Calculated properties

Task: estimate the r2SCAN-D4//ωB97X-D3(BJ) result for the gas-phase dissociative ionization e⁻ + TeCl(SMe) → Te(SMe) + Cl⁺ + 2 e⁻ (remark: not checked against measurements).
Answer: 0 K thermochemical threshold energy 15.62 eV

Task: estimate the r2SCAN+rVV10 result for TiN(111), with a full layer of O in the places of the next N, after adsorbing 9.7 Cl per nm² (0.93 nm² supercell) (remark: a rebuilt layer, which a real surface needn't reach).
Answer: mean atoms-in-molecules (AIM) charge on added Cl attached to 3 Ti and sitting more than 0.6 Å below the highest of them -0.67 e and mean chlorine–titanium bond length for added chlorine that is 3-fold coordinated by titanium and sits over 0.6 Å below at least one of those atoms 2.590 Å